Calculated properties

When monoclinic K2ThCu2S4 (space group C2/m, monoclinic) (P = 1.5 GPa) is calculated with HSE, the longest S–neighbour distance in the first coordination sphere is 2.414 angstrom and the relative change in volume ΔV/V_0 is -3.488 %.

When monoclinic SnWMoS6 (space group Cm, monoclinic) (ε_[010] = -1%, uniaxial) is calculated with r²SCAN+D3(BJ), the longest S–neighbour distance in the first coordination sphere is 2.622 angstrom and the mean lateral strain ε_lat is 0.195 %.

We ran HSE on NaLi3Be2S4 (space group Cm) (at 8 GPa) and found that its longest S–neighbour distance in the first coordination sphere is 2.101 angstrom and its relative change in volume ΔV/V_0 is -12.61 %.

When MgIn2SeS3 (space group P1) (+1.2% uniaxial strain along [100]) is calculated with r²SCAN, the longest S–neighbour distance in the first coordination sphere is 2.488 angstrom and the mean lateral strain ε_lat is -0.434 %.

We ran r²SCAN+rVV10 on monoclinic CoC2N2S2 (space group C2/m, monoclinic) (P = 0.5 GPa) and found that its longest S–neighbour distance in the first coordination sphere is 1.640 angstrom and its relative change in volume ΔV/V_0 is -2.095 %.

We ran HSE on Si2S3O (space group C2) (+3% biaxial strain in the (010) plane) and found that its longest S–neighbour distance in the first coordination sphere is 2.147 angstrom and its relative change in the (010) interplanar spacing is -1.203 %.

We ran r²SCAN on orthorhombic SrCa2SSe2 (space group Immm, orthorhombic) (under biaxial strain of -2.4% in the (001) plane) and found that its longest S–neighbour distance in the first coordination sphere is 2.919 angstrom and its relative change in the (001) interplanar spacing is 1.536 %.

When InGeS3 (space group C2/m) (-3% biaxial strain in the (001) plane) is calculated with r²SCAN+D3(BJ), the longest S–neighbour distance in the first coordination sphere is 2.242 angstrom and the relative change in the (001) interplanar spacing is 4.251 %.

When monoclinic La4S2TeSeH4 (space group C2/m, monoclinic) (under biaxial strain of -1.5% in the (010) plane) is calculated with r²SCAN, the longest S–neighbour distance in the first coordination sphere is 3.035 angstrom and the relative change in the (010) interplanar spacing is 0.871 %.

We ran r²SCAN+D3(BJ) on orthorhombic InGaS2Se (space group Cmc21, orthorhombic) (ε_[010] = -1.5%, uniaxial) and found that its longest S–neighbour distance in the first coordination sphere is 2.711 angstrom and its mean lateral strain ε_lat is 0.187 %.

We ran r²SCAN+D3(BJ) on monoclinic W2SnS3Se3 (space group Cm, monoclinic) (under biaxial strain of -1.6% in the (001) plane) and found that its longest S–neighbour distance in the first coordination sphere is 2.618 angstrom and its relative change in the (001) interplanar spacing is 0.996 %.

When HfZrS3Te (space group Cm) (-0.75% biaxial strain in the (100) plane) is calculated with r²SCAN+D3(BJ), the longest S–neighbour distance in the first coordination sphere is 2.574 angstrom and the relative change in the (100) interplanar spacing is 0.319 %.

When monoclinic HfSn2S4Se2 (space group Cm, monoclinic) (under biaxial strain of -2.4% in the (001) plane) is calculated with r²SCAN+D3(BJ), the longest S–neighbour distance in the first coordination sphere is 2.641 angstrom and the relative change in the (001) interplanar spacing is 1.504 %.

We ran r²SCAN+D3(BJ) on triclinic TiTeSe2S2 (space group P-1, triclinic) (under biaxial strain of +3.6% in the (100) plane) and found that its longest S–neighbour distance in the first coordination sphere is 2.657 angstrom and its relative change in the (100) interplanar spacing is -1.381 %.

When orthorhombic ordered In0.5Ga0.5S (space group Pmn21, orthorhombic) (ε_[010] = -1.6%, uniaxial) is calculated with r²SCAN, the longest S–neighbour distance in the first coordination sphere is 2.529 angstrom and the mean lateral strain ε_lat is 1.323 %.

When monoclinic ordered AgInSe1.5S0.5 (space group Pm, monoclinic) (ε_[010] = +1%, uniaxial) is calculated with r²SCAN, the longest S–neighbour distance in the first coordination sphere is 2.504 angstrom and the mean lateral strain ε_lat is -0.404 %.